[HSE06-D3(BJ)//r²SCAN+rVV10] hydrogen-covered silicon (111) surface, reaction SiCl2(g) + H* → SiHCl2* (insertion in a surface bond) at a surface Si atom, 1.15 nm² slab cell (remark: not checked against measurements): adsorption energy before reaction (negative if bound) = -0.56 eV, reaction energy (from the separated reactants to the product) = -2.10 eV
[HSE06-D3(BJ)//r²SCAN+rVV10] α-cristobalite SiO2(101) with 4.9 single silanols per nm², reaction O-TaCl4* + Si2H6 → O-TaHCl3* + SiH2(SiH3)Cl (ligand swap with a co-reactant; following O-H* + TaCl5 → O-TaCl4* + HCl; the grafted Ta is bonded to one O and one OH of the surface), 1.63 nm² cell (remark: not checked against measurements): adsorption energy before reaction (negative if bound) = -0.61 eV, reaction energy (from the separated reactants to the separated products) = 0.51 eV, reaction energy (from the separated reactants to the separated products, at the best site found) = 0.41 eV, reaction energy (from the separated reactants to the adsorbed products, before desorption) = 0.02 eV, desorption energy of the gaseous product = 0.49 eV